Formula  Space group  Method  Result
Rh2MoIn  P4/mmm  DFT (r2SCAN)  shortest Rh–Mo bond length 2.70 Å; shortest Rh–In bond length 2.83 Å
Zr2Ni3Si4  Cmce, No. 64  DFT (r2SCAN)  shortest Ni–Si bond length 2.27 Å; shortest Zr–Si bond length 2.78 Å
Cs2EuAt4  I4/mmm  r²SCAN+rVV10  shortest Eu–At bond length 3.20 Å; shortest Cs–At bond length 3.82 Å
Ca2Pd15Ag2  R-3m, No. 166  DFT (r2SCAN)  first-neighbor distance r(Pd–Pd) 2.62 Å; first-neighbor distance r(Ag–Ag) 2.68 Å; shortest Ca–Pd bond length 3.17 Å
Sc6CoRh5  Cmmm, No. 65  DFT (r2SCAN)  shortest Sc–Co bond length 2.75 Å; shortest Sc–Rh bond length 2.76 Å
K3Dy2YO6  C2/m, No. 12  DFT (r2SCAN)  shortest Dy–O bond length 2.30 Å; shortest Y–O bond length 2.30 Å; shortest K–O bond length 2.78 Å
Fr2MgF4  I4/mmm, No. 139  DFT (r2SCAN)  shortest Mg–F bond length 1.96 Å; shortest Fr–F bond length 3.01 Å
Co5Ir  C2/m, No. 12  DFT (r2SCAN)  first-neighbor distance r(Co–Co) 2.38 Å; shortest Co–Ir bond length 2.53 Å
La2Ni4SbAs3  P-4m2  DFT (r2SCAN)  shortest Ni–As bond length 2.39 Å; shortest Ni–Sb bond length 2.48 Å; shortest La–Ni bond length 3.12 Å
SrMn3Cr4O12  Im-3, No. 204  r²SCAN+U  shortest Mn–O bond length 1.92 Å; shortest Cr–O bond length 1.97 Å; shortest Sr–O bond length 2.65 Å
VMnNiIr  Pmmm, No. 47  DFT (r2SCAN)  shortest Mn–Ni bond length 2.59 Å; shortest V–Ir bond length 2.59 Å
Sr3Zn2Si3  Cmcm  DFT (r2SCAN)  first-neighbor distance r(Si–Si) 2.37 Å; shortest Zn–Si bond length 2.49 Å; shortest Sr–Si bond length 3.12 Å
RbKNpF6  P-31c, No. 163  DFT (r2SCAN)  shortest Np–F bond length 2.17 Å; shortest K–F bond length 2.66 Å; shortest Rb–F bond length 2.84 Å
Na2CdRhF8  Cmmm, No. 65  DFT (r2SCAN)  shortest Rh–F bond length 1.90 Å; shortest Cd–F bond length 2.06 Å; shortest Na–F bond length 2.20 Å
Cs3RbAg2P2  Pm  r²SCAN+rVV10  shortest Ag–P bond length 2.44 Å; shortest Rb–P bond length 3.57 Å; shortest Cs–P bond length 3.59 Å; shortest Cs–Rb bond length 3.64 Å
MoNiPdPt  P4mm, No. 99  DFT (r2SCAN)  shortest Mo–Ni bond length 2.55 Å; shortest Ni–Pd bond length 2.63 Å; first-neighbor distance r(Pt–Pt) 2.73 Å
BaCoSi2  Pmmn, No. 59  DFT (r2SCAN)  shortest Co–Si bond length 2.32 Å; shortest Ba–Si bond length 3.29 Å
Fe3Te2  Ibam, No. 72  r²SCAN+rVV10  first-neighbor distance r(Fe–Fe) 2.35 Å; shortest Fe–Te bond length 2.70 Å
Ti2PdPtGe2  Pm, No. 6  DFT (r2SCAN)  shortest Pd–Ge bond length 2.55 Å; shortest Ti–Pd bond length 2.56 Å; shortest Pt–Ge bond length 2.57 Å
FrCuCl4  C2/c, No. 15  r²SCAN+rVV10  shortest Cu–Cl bond length 2.16 Å; shortest Fr–Cl bond length 3.55 Å
CH10Cl3MnNO2  P21/c  r²SCAN+U+rVV10  shortest H–O bond length 0.98 Å; shortest N–H bond length 1.03 Å; shortest H–C bond length 1.08 Å; shortest H–Cl bond length 2.11 Å; shortest Mn–O bond length 2.21 Å; shortest Mn–Cl bond length 2.51 Å
TaW5  Cmmm, No. 65  DFT (r2SCAN)  first-neighbor distance r(W–W) 2.74 Å; shortest Ta–W bond length 2.77 Å
Ti11Co4Al9  Cmmm  DFT (r2SCAN)  shortest Ti–Co bond length 2.45 Å; shortest Co–Al bond length 2.61 Å; shortest Ti–Al bond length 2.74 Å
Y5Bi2  C2/c, No. 15  r²SCAN+rVV10  shortest Y–Bi bond length 3.07 Å
Ta2VRh5  Pbam, No. 55  DFT (r2SCAN)  shortest V–Rh bond length 2.63 Å; shortest Ta–Rh bond length 2.68 Å
Zn2Al  I4/mmm, No. 139  DFT (r2SCAN)  first-neighbor distance r(Zn–Zn) 2.73 Å; first-neighbor distance r(Al–Al) 2.77 Å
K2UO2I4  C2/m, No. 12  r²SCAN+rVV10  shortest U–O bond length 1.76 Å; shortest U–I bond length 3.06 Å; shortest K–I bond length 3.61 Å
VPt12Al3  P4/mmm, No. 123  DFT (r2SCAN)  shortest Pt–Al bond length 2.71 Å; first-neighbor distance r(Pt–Pt) 2.74 Å; shortest V–Pt bond length 2.74 Å
TlFeMo2O8  P-3m1, No. 164  r²SCAN+U  shortest Mo–O bond length 1.72 Å; shortest Fe–O bond length 1.99 Å; shortest Tl–O bond length 2.96 Å
VFe5Al4  P4/mmm, No. 123  DFT (r2SCAN)  shortest V–Fe bond length 2.39 Å; shortest Fe–Al bond length 2.48 Å
HfZrMnIr  F-43m  DFT (r2SCAN)  shortest Hf–Mn bond length 2.79 Å; shortest Zr–Ir bond length 2.79 Å; shortest Zr–Mn bond length 2.79 Å
V6GeSb  Pm-3  DFT (r2SCAN)  first-neighbor distance r(V–V) 2.32 Å; shortest V–Ge bond length 2.68 Å; shortest V–Sb bond length 2.72 Å